DFT results

Task: estimate the r2SCAN result for MgGaO(BO3) (Pnma, orthorhombic) (temperature: 300 K).
Answer: phonon frequency below which 50% of the heat is carried 83 cm⁻¹ and phonon frequency below which 90% of the heat is carried 248 cm⁻¹

Q: What does r²SCAN+U give for BaCoP2O7 (P-1, triclinic) (temperature: 600 K)?
A: The phonon frequency below which 50% of the heat is carried is 50 cm⁻¹ and the phonon frequency below which 90% of the heat is carried is 353 cm⁻¹.